Computed values

According to r²SCAN, Ti6O [P-31m] has a rms displacement at 298 K (Ti, c) of 0.069 Å, a rms displacement at 298 K (Ti, perpendicular to c) of 0.073 Å, a rms displacement at 298 K (O, c) of 0.065 Å and a rms displacement at 298 K (O, perpendicular to c) of 0.072 Å. At the r²SCAN+rVV10 level, Sn2K2Se5 [C2/c] shows a rms displacement at 298 K (Se, a) of 0.148 Å, a rms displacement at 298 K (Se, b) of 0.133 Å and a rms displacement at 298 K (Se, c) of 0.128 Å. According to r²SCAN, BeCdS2 [Pna21] has a rms displacement at 298 K (S, a) of 0.092 Å, a rms displacement at 298 K (S, b) of 0.088 Å and a rms displacement at 298 K (S, c) of 0.088 Å. At the r²SCAN+U level, FeCa4O5 [C2/m] shows a rms displacement at 298 K (Ca, a) of 0.069 Å, a rms displacement at 298 K (Ca, b) of 0.071 Å, a rms displacement at 298 K (Ca, c) of 0.069 Å, a rms displacement at 298 K (Fe, a) of 0.077 Å, a rms displacement at 298 K (Fe, b) of 0.092 Å and a rms displacement at 298 K (Fe, c) of 0.076 Å. According to r²SCAN, IrSnSr2O6 [P21/c] has a rms displacement at 298 K (Sr, a) of 0.081 Å, a rms displacement at 298 K (Sr, b) of 0.084 Å, a rms displacement at 298 K (Sr, c) of 0.081 Å, a rms displacement at 298 K (Sn, a) of 0.056 Å, a rms displacement at 298 K (Sn, b) of 0.056 Å and a rms displacement at 298 K (Sn, c) of 0.056 Å. At the r²SCAN level, GdCs3Sb2O6 [P-3m1] shows a rms displacement at 298 K (O, c) of 0.140 Å and a rms displacement at 298 K (O, perpendicular to c) of 0.104 Å. At the r²SCAN+U level, CaMoSbO6 [C2/c] shows a rms displacement at 298 K (Sb, a) of 0.068 Å, a rms displacement at 298 K (Sb, b) of 0.076 Å, a rms displacement at 298 K (Sb, c) of 0.085 Å, a rms displacement at 298 K (O, a) of 0.091 Å, a rms displacement at 298 K (O, b) of 0.095 Å and a rms displacement at 298 K (O, c) of 0.093 Å. At the r²SCAN level, CuBa2F6 [Cmce] shows a rms displacement at 298 K (F, a) of 0.128 Å, a rms displacement at 298 K (F, b) of 0.128 Å and a rms displacement at 298 K (F, c) of 0.144 Å. At the r²SCAN level, alpha-sodium thioantimonate shows a rms displacement at 298 K (Na, c) of 0.200 Å, a rms displacement at 298 K (Na, perpendicular to c) of 0.220 Å, a rms displacement at 298 K (Sb, c) of 0.130 Å, a rms displacement at 298 K (Sb, perpendicular to c) of 0.120 Å, a rms displacement at 298 K (S, c) of 0.166 Å and a rms displacement at 298 K (S, perpendicular to c) of 0.151 Å. At the r²SCAN level, wesselsite (strontium copper tetrasilicate) shows a rms displacement at 298 K (O, c) of 0.135 Å and a rms displacement at 298 K (O, perpendicular to c) of 0.119 Å. At the r²SCAN+U level, Cr2MnZnO6 [R3] shows a rms displacement at 298 K (Zn, c) of 0.086 Å, a rms displacement at 298 K (Zn, perpendicular to c) of 0.067 Å, a rms displacement at 298 K (Mn, c) of 0.053 Å, a rms displacement at 298 K (Mn, perpendicular to c) of 0.051 Å, a rms displacement at 298 K (Cr, c) of 0.055 Å and a rms displacement at 298 K (Cr, perpendicular to c) of 0.052 Å. At the r²SCAN level, dicalcium cuprate [Immm] shows a rms displacement at 298 K (O, a) of 0.095 Å, a rms displacement at 298 K (O, b) of 0.076 Å and a rms displacement at 298 K (O, c) of 0.073 Å. At the r²SCAN level, BaNb2O11P2 [R-3c] shows a rms displacement at 298 K (O, c) of 0.107 Å and a rms displacement at 298 K (O, perpendicular to c) of 0.097 Å. According to r²SCAN, hafnium [P63/mmc] has a rms displacement at 298 K (Hf, c) of 0.080 Å and a rms displacement at 298 K (Hf, perpendicular to c) of 0.080 Å. According to r²SCAN+U+rVV10, C4H8MnN2O6 [C2/c] has a rms displacement at 298 K (N, a) of 0.229 Å, a rms displacement at 298 K (N, b) of 0.160 Å, a rms displacement at 298 K (N, c) of 0.197 Å, a rms displacement at 298 K (H, a) of 0.311 Å, a rms displacement at 298 K (H, b) of 0.184 Å and a rms displacement at 298 K (H, c) of 0.267 Å. According to r²SCAN+rVV10, ordered Mg0.25Hg0.25Cd0.5Se [I-42m] has a rms displacement at 298 K (Se, c) of 0.129 Å and a rms displacement at 298 K (Se, perpendicular to c) of 0.130 Å.